First-principles data

compound  symmetry  case  method  remark  result
WSbI(10-11)  P6₃mc  -  r2SCAN+rVV10  may be polar  surface energy 0.34 J/m²
W₄B₄Se₁₁S  P-3m1  -  r2SCAN+rVV10  -  compression modulus 52 GPa
Sr₂K₃P  R-3m  spin-orbit: if heavy  r2SCAN with the coupling to phonons  -  r2SCAN electronic specific heat coefficient γ, including any spin-orbit correction 10.44 mJ/(mol K²)
Ni₂Cu₇Te₁₂  Pm  -  r2SCAN+rVV10  -  atomic volume 23.9 Å3/atom
Ba₄Si₄C₃  P2₁  -  DFT-r2SCAN  -  net magnetic moment μ 0.00 μB per atom
AlSi₆As  P3m1  -  DFT-r2SCAN  -  volumetric mass density 2.70 g/cm3; energy relative to competing phases 32 meV per atom; N(EF) 0.05 per eV per atom
Bi₂CdPt₂Th  I-42d  -  r2SCAN+rVV10  -  net magnetic moment μ 0.00 μB per atom
Mg5CdS6  C2/m  -  DFT-r2SCAN  -  volumetric mass density 3.26 g/cm3; energy relative to competing phases 26 meV per atom; atomisation energy per atom 3.79 eV per atom